Computed values

Compound, Space group, System, Functional, Density of states within about 0.2 eV of the Fermi level [states/eV per atom]
rhombohedral LaY, #160, "(0001)-plane biaxial strain: -1.5%, cell clamped out of plane", r2SCAN+rVV10, 1.407